First-principles data

Compound  Symmetry  Method  Theoretical band gap with spin-orbit coupling [eV]
Ba2Pt5Ga4  Fmmm  r2SCAN  0.00
Ca2NiPd3Sn4  P-4m2  r2SCAN  0.00
Pd₅AgAu₄  P4/mmm  r2SCAN  0.00
MnCuAuZn  F4̄3m  r2SCAN  0.00
CaAu₂BiSb  P2₁/m  r²SCAN+rVV10  0.00
Sc2CuAgSn2  P3m1  r2SCAN  0.00
Ti₅Ta₂Mo₅  C2/m  r2SCAN  0.00
MgRh4Sn6  I-42m  r2SCAN  0.00
La₂Pt  Cmc2₁  r2SCAN  0.00
RbGaTe  Cmcm  HSE06  0.00
Zr3Te  P42/n  r2SCAN  0.00
LaAu₈Al₂  P1̄  r2SCAN  0.00